Computed values

At the RPBE on r²SCAN geometries level, the recoil ejection of TiH from the surface of clean TiN(100) surface after addition of 1.4 H/nm² (center-of-mass impulse on TiH along the outward normal, with its Ti atom 1.75 Å below the highest atom and 5 Ti-N bonds to the substrate, cell area 0.71 nm², T = 0 K) (remark: not checked against measurements) shows a neutral TiH removal energy at frozen geometry of 7.83 eV.
According to r²SCAN on r²SCAN+rVV10 geometries, the reaction In-O + NH3 → In-NH2 + H-O of one molecule with one In-O bond in InGaZnO4 (amorphous) (at one 2.27 Å bond picked for a low product, with the attacked In bonded to 5 O, and the leaving O to 1 Ga, 2 Zn and 1 In at angles of 90°, 95° and 118° to the bond) (remark: not checked against measurements; a learned potential made the glass; other bonds change too; the search is unsure in glasses with a metal; includes a lasting rearrangement of the glass) has an energy of the unreacted molecule adjacent to the bond vs. the isolated molecule and guest-free glass of 0.08 eV.
At the vdW-DF2 level, adsorbed NH2 on bare Cu(110) (not dissociated, surface concentration 0.93E14 cm-2) shows a shortest bond from adsorbate N to surface Cu of 2.00 angstrom.
According to ωB97X-D3(BJ), the post-reactive complex in the gas-phase reaction of SiH3N(CH3)2 with CH3C(O)OH to give SiH3OC(CH3)(O) and HN(CH3)2 (in the singlet electronic state) has a separation of the hydrogen and nitrogen atoms between which the reaction forms a bond of 1.02 angstrom and a MBO(H–N) for the bond formed during the reaction of 0.95.
According to r²SCAN, the tin-tantalum pair (Sn_{Hf}–Ta_{Hf}) in monoclinic hafnium dioxide (q = -1) (remark: such values missed their lab check) has an initial-state O 1s core-level binding energy shift relative to the pristine crystal for an atom 1.2 Å from the defect center of 0.36 eV, an initial-state O 1s core-level binding energy shift relative to the pristine crystal for an atom 1.6 Å from the defect center of -0.28 eV, an initial-state O 1s core-level binding energy shift relative to the pristine crystal for an atom 2.6 Å from the defect center of -0.50 eV, an initial-state O 1s core-level binding energy shift relative to the pristine crystal for an atom 2.7 Å from the defect center of -0.08 eV, an initial-state O 1s core-level binding energy shift relative to the pristine crystal for an atom 2.9 Å from the defect center of 0.04 eV and an initial-state O 1s core-level binding energy shift relative to the pristine crystal for an atom 3.0 Å from the defect center of -0.49 eV.
According to PBEsol ΔSCF on r²SCAN+rVV10 geometries, a surface Ga atom (bonded to 3 N, and to N of the adsorbate; level with the adsorbate-free surface's top heavy atom; Ga-N 1.86 to 1.96 Å, Ga-adsorbate N 2.01 Å) beside intact adsorbed Sn(NMe2)4 on bare GaN(10-10) (coverage 1.01 per nm²) (remark: its lab check passed, but had no case like this) has a Ga 2p3/2 binding energy shift relative to the substrate peak of -0.04 eV.
At the r²SCAN level, substitutional antimony on an tantalum site in a-Ta50N32O18 (site-averaged) (remark: not checked against measurements; a learned potential made the glass; other atoms move most in some hops; some hops differ from the host atom's; only 2 sites gave a value; sites were chosen for an easy hop of the host's atom) shows a vacancy-mechanism activation energy referenced to Ta self-diffusion, ΔE_m − E_b with E_b positive for attraction of -0.42 eV.
According to LDA on r²SCAN+rVV10 geometries, the Mo/o-HfO2/Mo stack in short circuit ((001)-oriented Pca2_1 film, (110)-oriented metal) (8 cation planes thick, bcc Mo strained to fit the film, abrupt single-domain model, polarization counted from cubic fluorite, with 1/2 O removed and 1/2 N added for each outermost cation at its top interface) (remark: not checked against measurements) has a difference in electron barrier height averaged over both contacts (upward minus downward polarisation) of -0.51 eV and an energy of the up-polarized state relative to the down-polarized state of -0.02 J m-2.
According to r²SCAN+rVV10 on rev-vdW-DF2 geometries, an ordered monolayer of the amine C6H7N (R-NH2 → RNH2*, R = phenyl) on bare NiAl(110) (remark: not checked against measurements; a small difference, which magnifies errors) has a ΔE_rxn per additional molecule for a coverage change from 3.46 to 4.33 nm⁻² (exothermic if negative) of -0.6 eV.
According to PW6B95-D3(BJ)//ωB97X-D3(BJ), the protonolysis reaction Ta(CH3)3(NH2)Cl(g) + NH3(g) → Ta(CH3)3(NH2)2(g) + HCl(g) (remark: the same calculation in ωB97M-V missed its lab check on activation energies; the saddle lies below the separated products; a lower saddle may exist) has an enthalpic barrier at 298 K from infinitely separated reactants along the singlet reaction path of 65.8 kJ/mol.
At the HSE06 on r²SCAN geometries level, an O atom (bonded to 4 Zn; 3.04 Å from the defect) at interstitial H (charge -1; as a hydroxyl; nearest metals Zn at 2.3 Å, Zn at 2.3 Å, Zn at 2.5 Å, Zn at 2.6 Å and Zn at 2.8 Å) in amorphous 2:1:3 indium-gallium-zinc oxide (remark: such values missed their lab check; a learned potential made the glass; metals trap two of the electrons, and in HSE06 such forms are almost never as stable as charge +1; includes a lasting rearrangement of the glass) shows a ¹⁷O quadrupolar coupling constant C_Q of 3.04 MHz.
According to HSE06 ΔSCF on r²SCAN geometries, the nitrogen-scandium pair (N_{C}–Sc_{Si}) in 4H-carborundum [P6_3mc] (4H polytype, charge 0, on the C site with 4 Si at 1.88 to 1.90 Å and the Si site with 4 C at 1.88 to 1.89 Å, atom: C with 3 Si at 1.83 Å and 1 Sc at 2.10 Å, 2.1 Å from the defect) (remark: such values missed their lab check) has a C 1s core-level shift relative to the same site in the perfect crystal of -1.01 eV and a C 1s core-level shift with respect to the site-averaged pristine bulk value of -1.04 eV.
At the r²SCAN+rVV10 level, the reaction WF6 → WF5* + F* (dissociative adsorption) on unpassivated Au(111) surface (periodic surface cell, 1.16 nm²) shows a q_B(reacting Au, TS) of -0.20 e, a q_B(reacting W, TS) of 3.03 e and a q_B(reacting F, TS) of -0.67 e.
According to r²SCAN+rVV10, the ligand transfer F* + Al(C2H5)3 → C2H5* + AlF(C2H5)2, which hands C2H5 to a top Al atom (originally bonded to 3 O and 3 F) on fluorinated α-Al2O3(0001) with 15.3×10¹⁴ F/cm² (1.37 nm^2 surface supercell) (remark: not checked against measurements; a surface atom is also pulled from its site; the product has a lower form) has a reaction energy from the separated reactants to the separated products of 2.17 eV and a desorption energy of the gaseous reaction product of 1.89 eV.
According to r²SCAN+rVV10, the band of the Si-N stretch of NH2 bonded to Si (3 modes per cell) at the reacting site after the step N-H* + HfBr4 → N-HfBr3* + HBr on β-Si3N4(0001) with surface densities of 6.0 nm⁻² for NH2 and 6.0 nm⁻² for NH (supercell cross-section 1.5 nm²) (remark: such values missed their lab check in r2SCAN+rVV10; the product may have lower forms; less sure, as it couples to atoms that were held) has an intensity-weighted mean harmonic frequency of 855 cm-1 and a harmonic vibrational frequency upon H-to-D isotopic substitution of 812 cm-1.
According to rev-vdW-DF2, the CH2N* → CH2* + N* step on Al-terminated D0₂₃-ZrAl3(110) (remark: this method missed its lab check) has an activation barrier relative to the adsorbed reactant of 1.33 eV.